* CoTi7(CO3)16 in No. 2: r2SCAN (remark: the magnetic order is undecided) largest atomic moment 3.09 μB, magnetisation 0.07 T, lead of parallel spins over the best other order 0.0 meV per magnetic atom
* delafossite PdRhO2: r2SCAN magnetic moment 0.0 μB per atom
* VSbO4 in No. 60: DD-r²SCANH with spin-orbit coupling theoretical band gap 3.7 eV
* BiRhTe in No. 198, (110) face: r2SCAN surface energy 1.0 J/m²
* LiGeTe2 in No. 2: r²SCAN+rVV10 density 4.88 g/cm³, energy above competing phases -9 meV/atom, cohesive energy 3.14 eV/atom; vs lab value: LiGeTe2 (triclinic): density 4.9 g/cm³ (X-ray density)
* Hf2PdAl3 in No. 194: r2SCAN mean energy of a set of vacancies 2.21 eV
* ScMnSi in No. 62: r2SCAN volume 17 Å³ per atom
* Mg3HgTe4 in I-42m, neutral Mg vacancy: r²SCAN+rVV10 change of the net moment by a vacancy 0.00 μB
* LaIrO3 in No. 62, Zn_i: r2SCAN voltage for one added Zn atom -1.26 V, volume that one added Zn atom takes up 17.7 Å³, change of the cell's net moment with one Zn atom added 0.00 μB
* Pd3Ag2S in P4132: r2SCAN density 9.75 g/cm³, energy above competing phases -20 meV/atom, cohesive energy 3.73 eV/atom, states at Fermi level 0.39 per eV per atom; vs lab value: density 9.9 g/cm³ (coldwellite, calculated from X-ray cell)
* AcAlO3 in Pm-3m: a search for surface states (r²SCAN) (remark: may differ on a face or cut of like energy) theoretical semilocal surface band gap 4.64 eV
* B82-Zr2Al: PBEsol magnetic moment 0.0 μB per atom
* wurtzite InN, (20-21) face: r²SCAN+rVV10 surface energy 1.9 J/m²
* SrTcP in No. 129: r²SCAN+rVV10 formation energy -0.8 eV per atom
* Cs2HgTe in No. 225: r2SCAN density 5.42 g/cm³, energy above competing phases 8 meV/atom, cohesive energy 1.95 eV/atom
* Y2Zr3Ge4 in Pnma, (001) surface: LDA work function 4.0 eV
* Mo3I8 in P21/c: r²SCAN+rVV10 density 5.57 g/cm³, energy above competing phases 13 meV/atom, cohesive energy 3.07 eV/atom
* NaGdCl4 in No. 2: r2SCAN shear modulus 12 GPa, Young's modulus 30 GPa
* IrB2 in Pmmn, dilute Nb solute: r2SCAN heat of solution of Nb -1.47 eV, heat of solution of Nb at saturation 0.97 eV, change of volume by one atom of Nb 2.0 Å³
* Sc5Se7 in No. 2: r²SCAN+rVV10 shear modulus 42 GPa, Young's modulus 103 GPa
* HfNbC in No. 31, neutral V_C, C-rich growth conditions: r2SCAN formation energy 2.7 eV
* Ti5VC4 in No. 12: r2SCAN density 4.80 g/cm³, energy above competing phases 108 meV/atom, cohesive energy 6.61 eV/atom, states at Fermi level 0.66 per eV per atom
* SrHo2Al2O7 in I4/mmm: r2SCAN shear modulus 121 GPa, Young's modulus 301 GPa
* Ti2Mn3Ge in No. 194, (21-30) face: r2SCAN surface energy 1.8 J/m²